{"compound": "TiSi2(s) formation via TiBr4(g) + 6 SiH2I2(g) → TiSi2(s) + 4 SiBrI3(g) + 6 H2(g)", "method": "ωB97M-V with measured sublimation enthalpies and rev-vdW-DF2's formation energy of the solid", "remark": "this method missed its lab check", "heat of reaction at 298 K (ΔH) [eV]": -1.11}
{"compound": "gas-phase dissociation Sc(NEtMe)2(OH)⁺ (rearranged) → Sc(NEtMe)2⁺ (rearranged) + OH", "method": "ωB97M-V//ωB97X-D3(BJ)", "remark": "not checked against measurements", "energy change on dissociation at 0 K [eV]": 3.56}
{"compound": "Al(C2H5)3 adsorbed on Al-terminated RuAl(100) precovered with 1.9 chd per nm²", "system": "1.61 nm² cell, chd: 1,3-cyclohexadiene", "method": "optB88-vdW//rev-vdW-DF2", "remark": "the same calculation in rev-vdW-DF2 missed its lab check on clean surfaces; the clean surface's cell may differ in width", "adsorption energy relative to that on the clean surface (positive = destabilized) [eV]": -0.09}
{"compound": "HF* → F* + H* on Si-terminated NbSi2(10-12) with 16.3 F/nm² preadsorbed", "system": "1.53 nm² surface supercell", "method": "harmonic transition-state theory on r²SCAN+rVV10//rev-vdW-DF2", "remark": "the same calculation in rev-vdW-DF2 missed its lab check on clean surfaces' barriers; the layer has a lower arrangement that the search missed; the barrier may be too high, as the path starts above the reactants' lowest state; the surface itself rearranges; the layer rearranges into a higher form than its reference, and a lower one may exist; may include a further rebuilding of the surface", "log10 of the reactive uptake coefficient at 300 °C, excluding site blocking by the layer": -10.4}
{"compound": "m-hafnium oxide", "system": "(H_i + La_Hf) complex, q = -2, point group C1", "method": "HSE06 at r²SCAN's lattice", "mean bond length d_H–Hf from the defect H to its 2 nearest Hf atoms (96-atom host supercell, 1×1×1 k-mesh) [Å]": 2.081}
{"compound": "bare α-Al2O3 (0001) substrate", "system": "surface O atom (bonded to 2 Al, and to C of the adsorbate; 0.4 Å above the adsorbate-free surface's top heavy atom) beside intact adsorbed dicobalt hexacarbonyl tert-butylacetylene, adsorbed at an areal density of 0.73/nm²", "method": "r²SCAN ΔSCF on r²SCAN+rVV10 geometries", "remark": "its lab check passed, but had no case like this; a bond of the surface opens", "O 1s BE (vs. E_vac of the adsorbate-free surface, one-point calibration to experiment) [eV]": 537.92, "O 1s BE shift from the substrate signal [eV]": 2.58, "initial-state component of the O 1s binding energy shift with respect to the substrate line [eV]": 2.82, "O 1s core-level shift from the substrate line (final-state part only) [eV]": -0.24}
{"compound": "elementary step SiH2I2* → SiH2I* + I* on the Ni/Si-terminated NiSi(111) surface precovered by 1.9 acac nm⁻²", "system": "1.54 nm² cell, acac: acetylacetonate", "method": "harmonic transition-state theory on optB88-vdW//rev-vdW-DF2", "remark": "the same calculation in rev-vdW-DF2 missed its lab check on clean surfaces' barriers; no saddle was found on the path", "log10 of the forward rate constant in s⁻¹ at 200 °C": 11.3, "log10 of the forward rate constant in s⁻¹ at 300 °C": 11.7, "log10 of the forward rate constant in s⁻¹ at 400 °C": 11.9, "log10 of the reverse rate constant in s⁻¹ at 300 °C, per site at unit coverages": 1.5}
{"compound": "gas-phase ligand-exchange reaction ReF6 + SiH2Cl2 → ReHF5 + SiHCl2F", "method": "ωB97X-D3(BJ)", "molar reaction entropy Δ_rS at T = 298 K and p = 1 bar [J/(mol K)]": 26.9, "zero-point energy correction to the reaction enthalpy [kJ/mol]": 3.6}
{"compound": "amorphous Si4O5N2", "system": "reaction Si-O + HBr → Si-Br + H-O of one molecule with one Si-O bond, at one 1.61 Å bond picked as typical, with the attacked Si bonded to 3 O and 1 N, and the leaving O to 2 Si at an angle of 149° to the bond", "method": "PBE0-D3(BJ) on r²SCAN+rVV10 geometries", "remark": "a learned potential made the glass; the attacked bond doesn't fully break", "calculated HOMO–LUMO gap of the transition-state cell at Γ [eV]": 5.69, "calculated band gap E_g of the simulation cell (Γ point, product) [eV]": 5.97}
{"compound": "dissociative electron ionisation of an isolated TaCl4(NiPr2) molecule giving neutral TaCl3(NiPr2), Cl⁺ and 2 outgoing electrons", "method": "ωB97M-V//ωB97X-D3(BJ)", "remark": "not checked against measurements", "reaction threshold energy from thermochemistry at 0 K [eV]": 16.57}
{"compound": "a-GeO2", "system": "reaction Ge-O + NH3 → Ge-NH2 + H-O of one molecule with one Ge-O bond, one scissile bond of 1.75 Å selected for a low-lying transition state, with 4 O around the target Ge and 2 Ge around the leaving O, whose other bond is at 160° to it", "method": "PBE0-D3(BJ) on r²SCAN+rVV10 geometries", "remark": "a learned potential made the glass; the product is barely a minimum", "calculated HOMO–LUMO gap of the transition-state cell at Γ [eV]": 5.50, "calculated band gap E_g of the simulation cell (Γ point, product) [eV]": 5.45}
{"compound": "perovskite-type BaTiO3 in which zinc replaces 1 of the barium atoms in 8 formula units", "system": "relaxed to zero stress, P4mm symmetry", "method": "DD-PBE0 on r²SCAN+rVV10 geometries", "remark": "not checked against measurements", "calculated bandgap energy [eV]": 3.31}
{"compound": "zinc-blende ZnS", "space_group": "F-43m", "system": "vanadium at the Zn position, charge-state-specific ground-state geometry", "method": "DD-r²SCAN", "remark": "not checked against measurements", "Ω_rel for q = +1 with E_F at the valence-band maximum [Å³]": 5.6, "relaxation volume ΔV_rel of the +1 charge state, Fermi energy at the conduction band edge [Å³]": 15.5, "linear strain dependence of the formation energy under in-plane biaxial tension on (001), defect charge +1, Fermi level pinned at the valence band edge [meV/%]": -22, "formation energy change per unit tensile strain under [110] uniaxial stress, q = +1, E_F at the valence band maximum [meV/%]": -11}
{"compound": "amorphous InGaZnO4 (cooled at 270 K/ps)", "system": "H atom (of a hydroxyl; nearest O at 0.974 and 2.05 Å; its O has In at 2.15 Å (which has 5 O), Zn at 2.30 Å (5 O), In at 2.42 Å (5 O)) at interstitial H (charge +1; as a hydroxyl; nearest metals Zn at 2.6 Å, In at 2.6 Å, In at 2.7 Å, Zn at 2.9 Å and Ga at 3.2 Å)", "method": "LAK on r²SCAN geometries", "remark": "such values missed their lab check, which had only other elements; a learned potential made the glass; includes a lasting rearrangement of the glass", "nuclear quadrupole coupling constant C_Q of ²H [MHz]": 0.273, "quadrupole asymmetry parameter η": 0.06}
{"compound": "the gas-phase protolysis SiHBr3 + H2 → SiH2Br2 + HBr", "method": "transition-state theory with Eckart tunneling on r²SCAN-D4//ωB97X-D3(BJ)", "remark": "the same calculation in ωB97M-V missed its lab check on rates", "base-10 logarithm of the limiting high-pressure rate constant k_∞ in cm³ molecule⁻¹ s⁻¹ at 100 °C": -40.7, "base-10 logarithm of the limiting high-pressure rate constant k_∞ in cm³ molecule⁻¹ s⁻¹ at 200 °C": -34.5, "base-10 logarithm of the limiting high-pressure rate constant k_∞ in cm³ molecule⁻¹ s⁻¹ at 300 °C": -30.4, "base-10 logarithm of the limiting high-pressure rate constant k_∞ in cm³ molecule⁻¹ s⁻¹ at 400 °C": -27.6}
{"compound": "pseudomorphic Si0.5Ge0.5/Si(001)", "system": "Si atom (bonded to 2 Si at 2.37 to 2.49 Å and 1 Ge at 2.44 Å; 1.9 Å from the defect's centre; 3.6 Å into the Si0.5Ge0.5 from the interface) at a Si vacancy (charge -2; 4.9 Å into the Si0.5Ge0.5 from the interface) in a stack", "method": "PBEsol ΔSCF on HSE06 geometries", "remark": "atoms' shifts narrowly missed their lab check; one small model of the interface; the frozen core made Si's shifts 12% too large in test molecules", "ΔBE(Si 2p) vs. the interior average of defect-free Si0.5Ge0.5 [eV]": -0.32, "initial-state contribution to the Si 2p core-level shift relative to the mean line position inside defect-free Si0.5Ge0.5 [eV]": 0.04, "screening contribution to the Si 2p core-level shift, referenced to the average inside the Si0.5Ge0.5 without the defect [eV]": -0.36}
{"compound": "amorphous InGaZnO_x (In/Ga/Zn molar ratio 2/1/2)", "system": "O atom (bonded to 1 In, 2 Ga and 1 Zn at 1.88 to 2.29 Å), pristine structure from quench run 5", "method": "LAK on r²SCAN geometries", "remark": "such values missed their lab check; a learned potential made the glass", "¹⁷O quadrupolar coupling constant C_Q [MHz]": 1.11}
{"compound": "Sn-decorated Σ9 (114)[1-10] symmetric tilt grain boundary in fcc Ir", "system": "solute coverage of 0.8 nm⁻²", "method": "r²SCAN", "remark": "this method missed its lab check; a lower structure may exist", "minimum segregation energy over all sites, relative to the most stable bulk Ir site (negative if bound) [eV]": -1.17}
{"compound": "gaseous Ni(C2H4)(CO)", "system": "name: carbonyl(ethylene)nickel", "method": "binary-encounter-Bethe (BEB) theory on G0W0 levels//ωB97X-D3(BJ)", "remark": "not checked against measurements", "electron-impact ionization rate constant (Maxwellian EEDF, T_e = 2 eV) [m³/s]": 7.5e-16, "electron-impact ionization rate constant (Maxwellian EEDF, T_e = 3 eV) [m³/s]": 4.2e-15, "electron-impact ionization rate constant (Maxwellian EEDF, T_e = 5 eV) [m³/s]": 2.1e-14, "electron-impact ionization rate constant (Maxwellian EEDF, T_e = 10 eV) [m³/s]": 9.4e-14}
{"compound": "the reaction Co(CH2CHCH2)(CO)3* → Co(CO)3* + CH2CHCH2* on Si-terminated CoSi2(111) precovered with 16.1 Si per nm²", "system": "1.49 nm² cell", "method": "RPBE//rev-vdW-DF2", "activation barrier relative to the adsorbed reactant [eV]": 1.44, "transition-state energy relative to the gas-phase reactant [eV]": 1.39}
{"compound": "β-gallium oxide", "system": "(Zn_Ga + Li_Ga) complex, charge-state-specific ground-state geometry", "method": "r²SCAN", "remark": "the supercell may bias an open shell's anisotropy; not checked against measurements", "P_min (q = 0), lowest principal value of the elastic dipole tensor P_ij (P > 0 for expansion) [eV]": -1.1, "P_2 (q = 0), elastic dipole tensor eigenvalue with P_1 ≤ P_2 ≤ P_3 (positive for expansion) [eV]": 6.1, "largest eigenvalue of the defect force-dipole tensor at charge 0 (positive when the defect expands the lattice) [eV]": 16.1}
{"compound": "reaction Rh(acac)(cod)* → Rh(acac)* + cod* on Rh(111) precovered with 5.1 O per nm²", "system": "1.57 nm² cell, acac: acetylacetonate, cod: 1,5-cyclooctadiene", "method": "optB88-vdW//rev-vdW-DF2", "remark": "the same calculation in rev-vdW-DF2 missed its lab check on clean surfaces' barriers; the barrier may be far too high, as the path may not begin at the reactant's lowest pose; only an estimate, as no saddle converged", "activation barrier relative to the adsorbed reactant [eV]": 1.92}
{"compound": "second intermediate (Int2) for HF2⁻ attack on Zr(OH)3-OZr(OH)3 (a cluster representing ZrO2) leading to Zr–O bond rupture in water", "system": "6 further explicit waters, etchant at 1 mol/L, a path on which the metal first binds the new group; at this point: with the bond whole and a new group other than water on the metal", "method": "B3LYP-D4/C-PCM", "Zr–O distance to the leaving group [Å]": 2.194}
{"compound": "Al/Ta-codoped ZrO2 in the antipolar Pbca phase, 6.25 cation% Al and 6.25 cation% Ta", "system": "epitaxially strained to the (001) plane of the polar phase at -2% biaxial strain, in its own lowest-energy orientation, single Zr28Al2Ta2O64 SQS", "method": "HSE06 on r²SCAN+rVV10 geometries", "remark": "not checked against measurements", "relative energy (polar Pca2_1 film = 0) [meV per formula unit]": 2.0}
{"compound": "silylated a-SiO2 (OSiMe3: 2.1 nm⁻², OH: 2.1 nm⁻²)", "system": "etch step (*O)3Si(OSi(CH3)3) + H2O(g) → (*O)3Si(OH) + Si(CH3)3(OH)(g) (H2O replacing OSi(CH3)3), scission of the 1.59 Å bond at the Si with starting Si-O bonds of 1.59, 1.61, 1.65 and 1.65 Å, in-plane cell area 1.45 nm²", "method": "RPBE//r²SCAN+rVV10", "remark": "not checked against measurements; one patch of a glass that a learned potential made; one site of one small amorphous model", "ΔE_ads prior to reaction (< 0 when bound) [eV]": 0.15, "ΣE(isolated products) − ΣE(isolated reactants) [eV]": -0.23, "final-state energy relative to the separated reactants (products still adsorbed) [eV]": -0.06, "desorption energy of the gas-phase product [eV]": -0.17}
{"compound": "the reaction MoO2Br2* + H* → MoO2Br* + HBr* on Si-terminated Mo5Si3(110)", "method": "r²SCAN+rVV10//rev-vdW-DF2", "remark": "the same calculation in rev-vdW-DF2 missed its lab check; a much lower path may exist", "E_TS − E_IS, with the reactants adsorbed separately as the initial state [eV]": 2.35}
{"compound": "amorphous In-Ga oxide (In:Ga = 2:1)", "system": "Ga atom (bonded to 5 O; 3.50 Å from the defect) at interstitial H (charge +1; as a hydroxyl; nearest metals In at 2.3 Å, In at 2.6 Å, In at 2.7 Å, In at 2.7 Å and Ga at 3.0 Å)", "method": "HSE06 on r²SCAN geometries", "remark": "such values missed their lab check; a learned potential made the glass", "⁷¹Ga NMR quadrupolar coupling parameter C_Q [MHz]": 9.2}
{"compound": "the aqueous oxidation of the Ge-Ge bond of Ge(GeH3)(OH)2-GeH3 (a cluster model of germanium) by peracetic acid", "system": "3 further explicit waters, etchant at 1 mol/L, multistep oxidation", "method": "LC-ωPBE-D3(BJ)/SMD//B3LYP-D4", "remark": "this method missed its lab check", "free energy of the pre-reaction complex with respect to the isolated reactants at 25 °C [kJ/mol]": 16.9, "Gibbs free energy of the first transition state (Ge-O bond formation and H transfer) relative to the separated reactants at 25 °C [kJ/mol]": 72.3, "Gibbs free energy of the intermediate (adduct) relative to the separated reactants at 25 °C [kJ/mol]": 36.3, "ΔG of the second saddle point relative to separated reactants, 2 new Ge-O bonds, Ge-Ge and O-O bond rupture, 25 °C [kJ/mol]": 126.4}
{"compound": "w-AlN with 25% of the cation sites occupied by Mg and 25% by Zr (dopants in every other c-plane only)", "system": "Al24Mg12Zr12N48 supercell, cell shape and volume relaxed to zero stress", "method": "HSE06", "remark": "the same calculation in r2SCAN+rVV10 missed its lab check", "thickness-extensional coupling factor squared, k_t² [%]": 17.8}
{"compound": "Si0.5Ge0.5(100)-(2×1), with one H on each dimer atom", "system": "surface Si atom (bonded to 2 Si and Ge, and to Al of the adsorbate; 0.1 Å below the adsorbate-free surface's top heavy atom) beside the adsorbed product of the step Si-H* + AlCl3 → Si-AlCl2* + HCl, coverage 0.82 per nm²", "method": "r²SCAN+rVV10", "remark": "one random arrangement of the alloy; the product may have lower forms", "interatomic distance between bonded Si atoms [Å]": 2.36, "Si–Ge bond length [Å]": 2.46, "Si–Al(ads) bond length [Å]": 2.40}
{"compound": "bare Pt(111)", "system": "Cl atom (bonded to 3 Pt of the surface) of the adsorbed product of the step SiCl4 → SiCl3* + Cl*, coverage 0.94 per nm²", "method": "PBEsol ΔSCF on r²SCAN+rVV10 geometries", "remark": "its lab check passed, but had no case like this; the program warned about the relaxation's electronic state; the product may have lower forms", "E_B(Cl 2p3/2) (E_F = 0, calibrated to one experimental line) [eV]": 198.57}
{"compound": "Hf0.5Zr0.5O2-on-SiO2 dielectric stack on the (001) surface of silicon", "system": "Si atom (bonded to 4 O at 1.59 to 1.62 Å; 3.5 Å from the defect's centre; 1.7 Å into the amorphous SiO2 from the SiO2/Hf0.5Zr0.5O2 interface nearest the channel's lower face) at an O vacancy (charge +2; 0.9 Å into the amorphous Hf0.5Zr0.5O2 from the SiO2/Hf0.5Zr0.5O2 interface nearest the channel's lower face) in a stack", "method": "HSE06 ΔSCF", "remark": "atoms' shifts narrowly missed their lab check; one small model of the interface; includes a wider rearrangement of the stack; atoms move off their sites; the frozen core made Si's shifts 12% too large in test molecules", "Si 2p core-level shift (CLS) referenced to the same atom in the defect-free cell [eV]": -0.12}